DFT results

Within r2SCAN, La6NbO12 (space group R-3, no. 148) is found to have an average QTAIM atomic volume of La of 18.7 Å³, an average QTAIM atomic volume of Nb of 9.4 Å³ and an average QTAIM atomic volume of O of 15.3 Å³. CuMg14FeO16 (space group P4/mmm, no. 123) was studied in r2SCAN+U, where its μ_0M_s equals 0.14 T and its degree of spin polarisation at the Fermi energy equals 5 %. Within r2SCAN+SOC, RbCd(CO3)F (space group P-6c2) is found to have a valence-band spin splitting Δv of 0.00 meV and a SOC-induced conduction-band spin splitting of 0.00 meV. SrCaPd4Sn2 (space group P-6m2, no. 187) was studied in r2SCAN, where its ε′(633 nm) equals -2.5 and its imaginary dielectric function ε2(633 nm) equals 4.9. Tl2PbCl8 (space group C2/m) was studied in r2SCAN+rVV10, where its 3p-projected electron count per Cl site in the occupied bands equals 5.4 and its DOS-weighted average of E − E_VBM over occupied Cl 3p states equals -1.48 eV. Within r2SCAN, Na2Cm2Ti3O10 (space group I4/mmm, no. 139) is found to have a shortest Ti–O bond length of 1.74 Å, a shortest Na–O bond length of 2.27 Å and a nearest-neighbour distance d(Cm–O) of 2.50 Å. Sc3HfAl8 (space group P3m1, no. 156) was studied in r2SCAN, where its ΔHf equals -0.5 eV atom⁻¹. Cs3AgMg2Cl8 (space group P-3m1, no. 164) was studied in r2SCAN+rVV10, where its m* of holes parallel to the (001) plane equals 6.0 m₀. Ba3In2Sn2 (space group C2/m, no. 12) was studied in HSE06, where its calculated Eg equals 0.0 eV. Within r2SCAN, CaHI2 (space group C2/m, no. 12) is found to have a r2SCAN-calculated gap in the absence of spin-orbit effects of 4.34 eV. Within r2SCAN, Lu3Be2Si4 (space group C2/m, no. 12) is found to have a bare Drude plasma energy of 4.19 eV, a minimum unscreened plasma energy over polarizations of 3.59 eV, an energy of the lowest plasmon mode of 16.85 eV, a solar absorptance of an opaque sample of 47 %, a luminous transmittance of a 10 nm thick film of 18 % and a width of the hyperbolic frequency range of 0.00 eV. BiGaO3 (space group R3c, no. 161) was studied in r2SCAN, where its principal component of the electric field gradient at the bismuth site equals -36.2 ×10²¹ V/m², its asymmetry parameter η of the Bi EFG tensor equals 0.00, its absolute value of eQV_zz/h at the bismuth nucleus equals 370 MHz, its highest zero-field quadrupole resonance frequency of the Bi nuclei equals 61.6 MHz, its principal component of the electric field gradient at the gallium site equals 2.85 ×10²¹ V/m² and its asymmetry parameter η of the Ga EFG tensor equals 0.00. Within r2SCAN+U, Ag3Ni3TeO8 (space group C2/m, no. 12) is found to have an Ag 4d PDOS at EF (states/eV/Ag atom) of 0.19, a Ni 3d PDOS at EF (states/eV/Ni atom) of 0.22, a Te 5s PDOS at EF (states/eV/Te atom) of 0.00, a Te 5p PDOS at EF (states/eV/Te atom) of 0.002 and an O 2p PDOS at EF (states/eV/O atom) of 0.23. Within r2SCAN, Ag3Au (space group Pmmn, no. 59) is found to have a CIELAB lightness L* of 95, a CIELAB a* of -6, a b* of 16 and a C*ab of 17. The 155Gd Mössbauer spectrum of Gd2YCuAl3Si2 (space group Amm2, no. 38) was studied in r2SCAN, where its Gd isomer shift relative to the SmPd3 source equals 0.44 mm/s, its Gd quadrupole coupling constant equals 2.64 mm/s, its principal component of the electric field gradient at the gadolinium site equals 5.99 ×10²¹ V/m² and its asymmetry parameter η of the Gd EFG tensor equals 0.35. Within r2SCAN+U, Tl2MoF5 (space group C2/c, no. 15) is found to have a T_MFA of 17 K, a Curie–Weiss temperature of -15 K, a magnon band width of 2.9 meV, a speed of the fastest magnons of 1.7 km s⁻¹ and a lowest magnon velocity of 0.10 km s⁻¹. Within r2SCAN, TcO2F (space group Imma, no. 74) is found to have a luminous transmittance of a 10 nm thick film of 72 %, a width of the hyperbolic frequency range of 0.20 eV and a ⟨ε2^inter⟩ (800–2500 nm) of 5.0. Within r2SCAN+rVV10, CsRb2BiI6 (space group R3, no. 146) is found to have an energy above the hull (EAH) of 65 meV/atom, a cohesive energy per atom of 2.58 eV atom⁻¹, a density of 4.06 g/cm^3 and a formation energy per atom including spin-orbit coupling of -1.171 eV atom⁻¹. Within r2SCAN, Ca3GeSi2O9 (space group P-1, no. 2) is found to have a mean Bader effective charge QB of Ca of 1.64 e, a mean Bader effective charge QB of Ge of 2.48 e, a mean Bader effective charge QB of Si of 3.31 e and a mean Bader effective charge QB of O of -1.56 e. Na2Pb2(CO3)3 (space group Amm2, no. 38) was studied in r2SCAN, where its me* equals 0.67 m₀. Cs2AgI5 (space group Fmmm, no. 69) was studied in r2SCAN+rVV10 shifted to the HSE06 gap, where its long-wavelength limit of the optical refractive index n∞ equals 2.51, its optical permittivity ε_opt equals 6.30, its optical anisotropy Δn in the long-wavelength limit equals 1.642, its birefringence (λ = 589 nm) equals 1.227, its lowest photon energy with direct absorption coefficient α_dir ≥ 1 μm⁻¹ equals 1.79 eV and its calculated excess of the optical onset over the energy gap equals 0.04 eV. Li3Sr2Br7 (space group Cmc2_1, no. 36) was studied in r2SCAN+rVV10, where its shortest Li–Br bond length equals 2.50 Å and its shortest Sr–Br bond length equals 2.98 Å. Within r2SCAN, Mg3Ru2PtSn3 (space group P-62m, no. 189) is found to have an imaginary part of the dielectric constant due to interband transitions at 0.5 eV of 42, an imaginary part of the dielectric constant due to interband transitions at 0.75 eV of 62, an imaginary part of the dielectric constant due to interband transitions at 1 eV of 32, an imaginary part of the dielectric constant due to interband transitions at 1.25 eV of 19, an imaginary part of the dielectric constant due to interband transitions at 1.5 eV of 18 and an imaginary part of the dielectric constant due to interband transitions at 2 eV of 14. AgCuGa2Te2Se2 (space group C2, no. 5) was studied in r2SCAN+rVV10, where its effective electron mass at 5° to the c direction equals 0.086 m₀, its electron effective mass along b equals 0.089 m₀ and its effective mass of electrons at an angle of 5° to the normal of the (100) plane equals 0.10 m₀. C16H14CdN2O6 (space group C2/c) was studied in r2SCAN+rVV10, where its B/G equals 2.50, its P-wave velocity VP equals 4.02 km s⁻¹, its transverse sound velocity equals 2.05 km s⁻¹, its average elastic wave velocity vm equals 2.30 km s⁻¹, its ΘD equals 324 K and its theoretical minimum κL equals 1.0 W/(m·K). Fr4ZnSb2 (space group R-3m, no. 166) was studied in r2SCAN+rVV10, where its energy above the hull (EAH) equals 0.0 meV/atom, its density equals 5.33 g/cm^3 and its formation energy per atom including spin-orbit coupling equals -0.535 eV atom⁻¹. Cs3HgCl5 (space group Pnma, no. 62) was studied in r2SCAN+rVV10, where its calculated Eg equals 3.3 eV. CaSn3 (space group Pm-3m, no. 221) was studied in r2SCAN, where its mean Bader effective charge QB of Ca equals 1.33 e and its mean Bader effective charge QB of Sn equals -0.44 e. SrPd2Al (space group P6_3/mmc, no. 194) was studied in r2SCAN, where its elastic shear modulus equals 26.9 GPa, its modulus of elasticity equals 70.5 GPa, its Poisson's ratio σ equals 0.31, its density equals 6.18 g/cm^3, its bulk modulus B equals 58.6 GPa and its universal anisotropy index (5G_V/GR + KV/KR − 6) equals 0.40. NaNpVCl6 (space group P-31c, no. 163) was studied in r2SCAN+U, where its 6d-projected electron count per Np site in the occupied bands equals 1.6, its 5f-projected electron count per Np site in the occupied bands equals 4.2, its DOS-weighted average of E − E_VBM over occupied Np 5f states equals -0.41 eV, its 3d-projected electron count per V site in the occupied bands equals 3.6, its DOS-weighted average of E − E_VBM over occupied V 3d states equals -0.96 eV and its 3p-projected electron count per Cl site in the occupied bands equals 5.5. Sc3CrC4 (space group Immm) was studied in r2SCAN, where its shortest C–C distance equals 1.46 Å, its shortest Cr–C bond length equals 2.14 Å and its shortest Sc–C bond length equals 2.34 Å. Within r2SCAN, Ce2Ni5C3 (space group P4/mbm, no. 127) is found to have a 5d-projected electron count per Ce site in the occupied bands of 2.2, a centroid of the occupied Ce 5d PDOS (EF = 0) of -2.94 eV, a 4f-projected electron count per Ce site in the occupied bands of 1.2, a centroid of the occupied Ce 4f PDOS (EF = 0) of -0.49 eV, a 3d-projected electron count per Ni site in the occupied bands of 8.7 and a centroid of the occupied Ni 3d PDOS (EF = 0) of -2.30 eV.